DFT results

epsilon-Fe5Al8, Au replacing Al (12-fold site), 1 in 16
functional: r2SCAN
remark: doubtful: it includes the strain energy of another functional's geometry
substitution energy: 0.4 eV

VPd3 in Pm-3m, no. 221, (111)-oriented surface, 4.4 Å film
functional: PBEsol
net magnetization: 0.0 μB per atom

MoCu5 in P4/mmm, no. 123
functional: PBEsol
mean atomic volume: 12 Å³/atom

Ag3Cd2BiO6 in C2/m, As substituting for O (site 2 of 2), 1 in 18
functional: r2SCAN
atomic volume change ΔΩ/Ω0: 4.243 %